Simulation summary

Ru2Al3 in #139, at the lattice parameters of W2Al3 | PBE | DOS within ~0.2 eV of EF 0.319 states/eV per atom